Within r²SCAN, As on Ga's site with added H near the interface of Al2O3 on cation-terminated In0.5Ga0.5As(001) (9.3 Å into In₀.₅Ga₀.₅As from its cation-terminated (001) underside, which forms interface 2 with Al₂O₃) (remark: one site in one model; one charge is only metastable; the same calculation in HSE06 missed its lab check) is found to have an energy of the 0/-1 transition level relative to the valence-band edge of In₀.₅Ga₀.₅As of 0.43 eV.